Calculated properties

Within r2SCAN+D3(BJ), W₃MoS₇Te in P3m1 is found to have an a of 3.210 angstrom, a c lattice constant of 25.20 angstrom, a ρ_calc of 7.379 g/cm³ and a nearest-neighbor distance averaged over all atoms of 2.434 angstrom.
Within DFT (PBEsol), MnCuZn₆ in P4/mmm (+3% (001) biaxial strain) is found to have an a of 3.997 angstrom, a c lattice constant of 6.692 angstrom, a ρ_calc of 7.933 g/cm³, a nearest-neighbor distance averaged over all atoms of 2.600 angstrom, a shortest Zn–X distance (X in the first shell) of 2.594 angstrom and a first-shell Zn bond distance (max.) of 2.826 angstrom.
Hf3ZrO8 in P-42m was studied in DFT (PBEsol), where its a equals 5.036 angstrom, its c lattice constant equals 5.142 angstrom, its ρ_calc equals 9.610 g/cm³ and its nearest-neighbor distance averaged over all atoms equals 2.057 angstrom.
Within r2SCAN meta-GGA, Cu₂CdSiSSe₃ in Cm is found to have an a of 8.000 angstrom, a b of 8.027 angstrom, a c lattice constant of 6.658 angstrom, a ρ_calc of 5.172 g/cm³, a nearest-neighbor distance averaged over all atoms of 2.293 angstrom and a conventional unit-cell parameter β of 126.3 °.